Q: What does DFT-r2SCAN give for Pd4Co5 (space group I4/mmm)?
A: The reflectance at 589 nm is 68.18 %, the refractive index at 589 nm is 2.435, the refractive index at 193 nm is 1.041 and the extinction coefficient at 193 nm is 1.713.

Q: What does DFT-PBEsol give for Pb3Ca (space group Pm-3m) (ε_biax = -3% in the (001) plane, all other strains zero) (remark: doubtful)?
A: The density of states within about 0.2 eV of the Fermi level is 0.437 states/eV per atom and the mean Fermi velocity is 5.120 10⁵ m/s.

Q: What does BLYP give for Cu6In2SnSb (space group P-6m2) (remark: doubtful: it includes the strain energy of another functional's geometry)?
A: The formation energy is 0.25 eV per atom.

Q: What does DFT-HSE06 give for GePbC (space group I-4m2)?
A: The density of states within about 0.2 eV of the Fermi level is 0.317 states/eV per atom.

Task: estimate the DFT-HSE06 result for WV3C4 (space group P4/mmm).
Answer: density of states within about 0.2 eV of the Fermi level 0.423 states/eV per atom, elastic constant C11 691.8 GPa, elastic constant C12 237.5 GPa, elastic constant C13 159.2 GPa and elastic constant C44 216.4 GPa

Q: What does DFT (LDA) give for In3S4 (space group Fd-3m)?
A: The formation energy is -0.61 eV per atom.

Task: estimate the vdW-DF-cx result for CrBaPO6 (space group P312).
Answer: volume 12.8 Å³ per atom

Task: estimate the HLE17 result for GaNaTe2 (space group P-4m2) (-0.5% biaxial strain parallel to (001)).
Answer: onset of strong absorption (10 per μm) 2.698 eV, reflectance at 589 nm 20.80 %, refractive index at 589 nm 2.671, extinction coefficient at 589 nm 0.107, refractive index at 193 nm 2.245 and extinction coefficient at 193 nm 1.532